DFT (r2SCAN) predicts that Ru substituting for Rh in BiRhF6 (R-3) (1 in 4) has a substitution energy of 0.0 eV.